Task: estimate the rev-vdW-DF2 result for a (110) slab of tetragonal CaY2Ru [P4/mmm, no. 123] (9.6 Å thick layer).
Answer: vacuum work function 3.20 eV

Task: estimate the r2SCAN result for a (010) slab of orthorhombic Ti6Ir5 [Cmmm, no. 65] (19.0 Å thick layer).
Answer: vacuum work function 4.34 eV

Q: What does HSE06 give for the (100) surface of YCu2Ga2 [P4/nmm] (6.1 Å film)?
A: The vacuum work function is 3.89 eV.

Task: estimate the r2SCAN+rVV10 result for a (010) slab of orthorhombic TiCoAs [Pnma, no. 62] (3.7 Å thick layer).
Answer: vacuum work function 4.47 eV